First-principles data

monoclinic MoReSe4 (Cm), with the lattice vectors of MoReS4
functional: rev-vdW-DF2
density of states within about 0.2 eV of the Fermi energy: 0.364 states/eV per atom

tetragonal MnFeNi6 (P4/mmm), (001)-plane biaxial strain: +1.5%, cell clamped out of plane
functional: PBE
density of states within about 0.2 eV of the Fermi energy: 0.722 states/eV per atom
electron spin polarization in an energy window around EF: -45.27 %
highest spin magnetic moment among all atomic sites: 3.421 μ_B
strain energy: 6.004 meV per atom
mean biaxial stress (tension positive): 5.559 GPa

monoclinic TiW4 (C2/m)
functional: WC
density of states within about 0.2 eV of the Fermi energy: 0.611 states/eV per atom

cubic NiCu2Al (F-43m), under 1.5 GPa pressure
functional: PBEsol
density of states within about 0.2 eV of the Fermi energy: 0.393 states/eV per atom
average Fermi velocity: 8.207 10⁵ m/s

rhombohedral Si3C2 (R3m), (0001)-plane biaxial strain: -4.5%, cell clamped out of plane
functional: GFN1-xTB (tight binding)
density of states within about 0.2 eV of the Fermi energy: 0.156 states/eV per atom

BiAlSb2Te6 (R3m)
functional: r2SCAN+D3(BJ)
density of states within about 0.2 eV of the Fermi energy: 0.027 states/eV per atom

hexagonal ZrSi (P63/mmc), (0001) biaxial strain, ε = +0.8%
functional: PBEsol
remark: doubtful: the k-mesh, or the interpolation on it, may be too coarse
density of states within about 0.2 eV of the Fermi energy: 0.362 states/eV per atom
average Fermi velocity: 4.027 10⁵ m/s

orthorhombic BiVO2Se2 (Cmmm)
functional: optB88-vdW
density of states within about 0.2 eV of the Fermi energy: 0.554 states/eV per atom
electron spin polarization in an energy window around EF: 30.15 %
highest spin magnetic moment among all atomic sites: 0.849 μ_B

tetragonal PtCu (P4/mmm)
functional: r2SCAN
density of states within about 0.2 eV of the Fermi energy: 0.782 states/eV per atom
average Fermi velocity: 4.445 10⁵ m/s

tetragonal IrCu2 (I4/mmm), (110) biaxial strain, ε = -1.5%
functional: LAK
density of states within about 0.2 eV of the Fermi energy: 0.814 states/eV per atom
average Fermi velocity: 4.063 10⁵ m/s

trigonal Si3CGe2 (P3m1)
functional: revPBE
density of states within about 0.2 eV of the Fermi energy: 0.126 states/eV per atom

tetragonal ZrTiS4 (I-4m2)
functional: revPBE
remark: doubtful
density of states within about 0.2 eV of the Fermi energy: 0.082 states/eV per atom

CoPbH3 (Cmcm), at 4 GPa
functional: rev-vdW-DF2
density of states within about 0.2 eV of the Fermi energy: 0.418 states/eV per atom

cubic Sc3PbC (Pm-3m)
functional: r2SCAN
density of states within about 0.2 eV of the Fermi energy: 0.500 states/eV per atom
modulus of rigidity (Hill average): 82.38 GPa
Young's modulus (Voigt–Reuss–Hill average): 195.0 GPa
elastic constant C11: 221.7 GPa
elastic constant C12: 43.37 GPa
elastic constant C44: 78.13 GPa

FeCoNi (Imm2), +0.5% uniaxial strain along [010]
functional: PBEsol
density of states within about 0.2 eV of the Fermi energy: 1.121 states/eV per atom
average Fermi velocity: 2.492 10⁵ m/s
electron spin polarization in an energy window around EF: -66.23 %
highest spin magnetic moment among all atomic sites: 2.510 μ_B
strain energy: 0.135 meV per atom
σ (uniaxial, tension positive): 0.769 GPa

Hf2Ti3N5 (I4/mmm)
functional: LAK
density of states within about 0.2 eV of the Fermi energy: 0.400 states/eV per atom